Simulation summary

Within rev-vdW-DF2, hexafluorobutadiene adsorbed on bare W(110) (associative (non-dissociative) adsorption at 0.88 nm⁻²) (remark: at best metastable, as a reacted form is lower in r2SCAN+rVV10) is found to have a shortest interfacial C-W bond, adsorbate C to substrate W of 2.19 Å.